Simulation summary

Within r²SCANh, Mg6Nb5O17(PO4) (Pc) is found to have a V/N of 12.9 Å^3/atom.
Al$_8$OsW$_{11}$O$_{48}$ (P1) was studied in r²SCAN0, where its V/N equals 15.1 Å^3/atom.
Within r²SCAN+rVV10, Cs$_9$AsTe$_3$ (Pm$\bar{3}$m) is found to have a V/N of 52.2 Å^3/atom.
In2Ga3AlAs6 (Pc) was studied in r²SCAN+rVV10, where its V/N equals 24.3 Å^3/atom.
Pd$_2$PtAs (I$\bar{4}$) was studied in DFT-HSE06, where its V/N equals 15.3 Å^3/atom.
K$_2$Ag$_8$MnAl$_5$F$_{28}$ (P2/m) was studied in r²SCAN+rVV10, where its V/N equals 12.7 Å^3/atom.
Within DFT-r2SCAN, GePt3Sm (P4mm) is found to have a V/N of 18.9 Å^3/atom.
pyrite PtN$_2$ was studied in DFT-r2SCAN, where its V/N equals 9.3 Å^3/atom.
Within DFT-r2SCAN, Cu$_3$In$_3$SnBi$_2$ (P3m1) is found to have a V/N of 23.1 Å^3/atom.
Within DFT-r2SCAN, CoAlGeO$_5$ (Cc) (non-spin-polarized) is found to have a V/N of 9.0 Å^3/atom.
Within DFT-r2SCAN, RaSm50 (I4/m) (no spin) is found to have a V/N of 34.2 Å^3/atom.
Within DFT-r2SCAN, Y$_2$Pd (Fd$\bar{3}$m) (non-spin-polarized) is found to have a V/N of 25.1 Å^3/atom.
Within DFT-r2SCAN, TlAsTeO6 (Imma) is found to have a V/N of 13.1 Å^3/atom.
NaPtCu (Imma) was studied in DFT-r2SCAN, where its V/N equals 16.2 Å^3/atom.
Within DFT-r2SCAN, TiRu$_3$Ge$_2$ (P$\bar{3}$m1) is found to have a V/N of 13.7 Å^3/atom.
Within HSE06+D3, B$_{15}$PN$_{16}$ (C2/m) is found to have a V/N of 9.5 Å^3/atom.